1. In6Te5S, sheet: PBEsol (remark: doubtful) conduction band minimum below the vacuum level 4.00 eV
2. Sc2Se3(010) slab (Pnma), 5.7 Å film: HSE06 conduction band minimum below the vacuum level 4.20 eV
3. InGaPSb (R3m), (11-20) surface, 8.4 Å film: PBEsol conduction band minimum below the vacuum level 4.00 eV
4. Ga2Al3PAs4 (I-4m2), (100) surface, 8.0 Å film: PBEsol conduction band minimum below the vacuum level 4.27 eV
5. In2GaAl2Sb5 (Imm2), (100) surface, 9.1 Å film: PBE conduction band minimum below the vacuum level 3.86 eV
6. In5GaSe6 (Cm), sheet, 2 layers: LDA (remark: doubtful) conduction band minimum below the vacuum level 4.61 eV
7. cubic Ag2O (Pn-3m), (111) surface, 5.4 Å film: PBEsol conduction band minimum below the vacuum level 4.66 eV
8. wurtzite BeO(11-20) slab, 5.4 Å film: PW91 conduction band minimum below the vacuum level 1.54 eV [expt.: BeO (P63mc): electron affinity 1.5 eV]
9. Ga2GeSiO7(010) slab (Cm), 8.1 Å film: PBE conduction band minimum below the vacuum level 5.47 eV
10. ilmenite-type MgGeO3(0001) slab (R-3), 9.2 Å film: HSEsol conduction band minimum below the vacuum level 1.64 eV
11. AlB3N2P2(010) slab (Cm), 7.6 Å film: PBEsol conduction band minimum below the vacuum level 4.14 eV
12. ordered In0.75Ga0.25Se (Pm), sheet, 1 layer: optB88-vdW (remark: doubtful) conduction band minimum below the vacuum level 4.82 eV